Calculated properties

* rhombohedral LaZr3C2N2 (#166), (0001) surface: r²SCAN vacuum work function 2.81 eV
* monoclinic Al13TiO7N9 (#6), neutral Va_N: r²SCAN net moment change per monovacancy (ΔM_vac) 1 μ_B